{"compound": "V2GeO4F2", "space_group": "Pnma", "system": "+2% biaxial strain in the (100) plane", "method": "r²SCAN", "computed band gap [eV]": 0.7}
{"compound": "sinoite (N₂OSi₂)", "system": "-1.2% uniaxial strain along [010]", "method": "GGA-PBE", "longest distance from N to its first shell of neighbours [Å]": 1.737, "mean transverse strain [%]": 0.180}
{"compound": "Nb₂S₈SnZr", "space_group": "No. 156", "system": "-1.6% biaxial strain in the (0001) plane", "method": "GFN1-xTB (tight binding)", "remark": "doubtful: it relaxed to a cell whose proportions differ from the given one's by over 8%", "density of states within about 0.4 eV of the Fermi level [states/eV per atom]": 0.679, "energy relative to the unstrained cell [meV/atom]": 2.732, "mean in-plane stress, positive in tension [GPa]": -1.869}
{"compound": "Cd₄Se₃Te", "space_group": "No. 8", "system": "+1.12% shear strain between [010] and [100]", "method": "WC", "hole mass (harmonic mean over directions) [m_e]": 0.132, "energy relative to the unstrained cell [meV/atom]": 0.126, "shear stress [GPa]": 0.119}